crystal & symmetry & theory & result \\
\hline
Ta3CN2 & P-62m & r2SCAN+rVV10 & net moment 0.00 μB/atom \\
orthorhombic PbZrO$_3$(001)/cubic BeTe(110) interface & - & r2SCAN+rVV10 with HSE06 band edges & valence offset (film less substrate) -1.41 eV; conduction offset (film less substrate) -0.265 eV \\
hexagonal TaS$_2$(0001)/tetragonal TiAl(110) interface, coincidence cell 2 & - & r2SCAN+rVV10 & work of separation 2.06 J/m²; shortest distance across 2.40 Å; contact potential 1.91 eV \\
tetragonal CuBSe$_2$(101)/tetragonal BaSrTi$_2$O$_6$(100) [perovskite (110)] interface & - & r2SCAN+rVV10 with HSE06 band edges & valence offset (film less substrate) 2.52 eV; conduction offset (film less substrate) 1.56 eV \\
hexagonal MoN(11-20)/cubic DyH$_2$(111) interface & - & r2SCAN+rVV10 & work of separation 2.67 J/m²; shortest distance across 1.86 Å; contact potential 1.06 eV \\
MgAl2Te4 & Fd-3m & hybrid DFT (HSE06) & complexity factor of the electrons in HSE06 0.9; electron mass in HSE06, in the lightest direction 0.31 mₑ; electron mass in HSE06, in the heaviest direction 0.31 mₑ; least vertical distance from the electrons' band to the next, near its edge, in HSE06 0.13 eV; assured complexity factor of the electrons in HSE06 0.9; assured density-of-states mass of the electrons in HSE06 0.30 mₑ \\
In0.3125Ga0.6875As0.75Sb0.25/In0.5625Al0.4375As on InP(001) & - & HSE06 + SOC & electron barrier from the first layer into the second 0.290 eV; hole barrier from the first layer into the second 0.509 eV; calculated first layer's gap 0.495 eV; calculated second layer's gap 1.29 eV \\
R-3m MoB2(10-11) on P63mc CdSe(10-10) & - & r2SCAN+rVV10 & shortest distance across 2.55 Å; interface dipole -0.560 eV \\
V$_8$Nb$_3$TiB$_8$C$_4$ & Cmmm & DFT (r2SCAN) & volume 9.8 Å³/atom \\
Ga$_{0.8125}$In$_{0.1875}$N–AlN heterointerface, coherently strained to (0001)-oriented Al$_{0.1875}$Ga$_{0.8125}$N & - & HSE06 + SOC & electron barrier from the first layer into the second 1.93 eV; calculated first layer's gap 2.39 eV; calculated second layer's gap 5.18 eV \\
hexagonal Zr(10-10)/orthorhombic NiSb$_2$(010) interface & - & r2SCAN+rVV10 & work of separation 3.52 J/m²; shortest distance across 2.74 Å; contact potential -0.829 eV \\
cubic SrTe(100)/orthorhombic GeAsSe(001) interface & - & r2SCAN+rVV10 & work of separation 0.283 J/m²; shortest distance across 3.55 Å; interface dipole -0.176 eV \\